Simulation summary

Crystal	Case	Theory	Remark	log₁₀ kub (s⁻¹), upper bound at T = 300 °C and p(N2) = 100 Pa
the gas-phase reaction CH3CH2NCH2 → C2H5 + CH2N	-	a collision-limit estimate on CCSD(T)//PBE0-D3(BJ) with Lindemann falloff	not checked against measurements	-8.6
gas-phase reaction Rh2Cl2(CO)4 → Rh2Cl2(CO)3 + CO	-	a collision-limit estimate on PBE0-D3(BJ) with Lindemann falloff	not checked against measurements	-2.0
gas-phase reaction Ru(Me-amd)2(CO)2 → Ru(Me-amd)2(CO) + CO	Me-amd: N,N'-dimethylacetamidinate	a collision-limit estimate on PBE0-D3(BJ) with Lindemann falloff	not checked against measurements	1.5
gas-phase reaction Pt(CH3)3Cp → Pt(CH3)2Cp + CH3	-	a collision-limit estimate on PBE0-D3(BJ) with Lindemann falloff	not checked against measurements	-0.5